DFT results

[TM] tetragonal CaIn9La2 in P4/mmm, neutral vacant In site (VIn) (site 3 of 4), 24-atom cell: density of states within about 0.4 eV of the Fermi energy = 0.516 states/eV per atom